First-principles data

When a (100) slab of Pt3Se4Te2 (#12) (thickness t = 10.1 Å) is calculated with PBEsol, the average DOS within approximately ±0.2 eV of the Fermi level is 0.500 states/eV per atom.
When a (010) slab of In2SbBi (#11) (thickness t = 7.2 Å) is calculated with PBEsol (remark: doubtful), the average DOS within approximately ±0.2 eV of the Fermi level is 0.504 states/eV per atom.
When neutral V_O (next to 1 Al and 2 Ga) in ordered In0.5GaAl0.5O3 (#8) (vs. pure elements, 30 atoms/cell) is calculated with WC, the formation energy E_f is 5.39 eV.
When ordered PdSi0.5Ge0.5 (#26) is calculated with PBE, the average DOS within approximately ±0.4 eV of the Fermi level is 0.272 states/eV per atom.
We ran r²SCAN+rVV10 on S substituting for I (site 3 of 6) in 6H-PbI2 (P3m1) (1 in 24) and found that its net magnetic moment of the simulation cell (spin only) is 1 Bohr magnetons and its maximum spin magnetic moment on a single atom is 0.272 Bohr magnetons.
We ran rev-vdW-DF2 on I_S (site 2 of 4) in cadmium sulfide (CdS) (#186) (1 of 24 replaced) (remark: doubtful: it includes the strain energy of another functional's geometry) and found that its substitutional energy is 0.90 eV.
We ran PET-OMAD-S (machine-learned potential) on a (001) slab of γ-CuTi-type AgZr (thickness t = 19.6 Å) and found that its specific surface energy is 2.31 J m-2.
We ran PBEsol on a (11-20) slab of HfSiC2 (#156) (thickness t = 4.9 Å) and found that its specific surface energy is 2.01 J m-2.
When a (11-20) slab of titanium molybdenum nitride (TiMoN2) (#187) (thickness t = 7.1 Å) is calculated with PBEsol, the average DOS within approximately ±0.2 eV of the Fermi level is 0.651 states/eV per atom.
When a (010) slab of sodium cadmium tin selenide (Na2CdSnSe4) (#12) (thickness t = 6.0 Å) is calculated with PET-OMat-S (machine-learned potential), the specific surface energy is 0.33 J m-2.
We ran PBE+D3(BJ) on the (11-20) surface of InGa2As2Bi (P3m1) (8.6 Å film) and found that its EA is 3.98 eV.
When a two-dimensional crystal of ordered GaSe0.5S0.5 (#160) (2L) is calculated with MACE-MPA-0+D3(BJ) (machine-learned potential), the cleavage energy Ecl is 0.31 J m-2.
When Pt substituting for Pd in C15 Laves phase BaPd2 (Fd-3m) (1 in 16) is calculated with AM05, the average DOS within approximately ±0.4 eV of the Fermi level is 0.308 states/eV per atom.
We ran r2SCAN on a (100) slab of cobalt nickel silicide (CoNi2Si6) (#71) (thickness t = 5.7 Å) (remark: doubtful) and found that its average DOS within approximately ±0.2 eV of the Fermi level is 0.452 states/eV per atom.
When a (010) slab of intermetallic TaMo (#65) (thickness t = 13.8 Å) is calculated with LDA, the WF is 4.90 eV.
When a (11-20) slab of Ga2NAs (#156) (thickness t = 7.1 Å) is calculated with r2SCAN, the EA is 4.29 eV.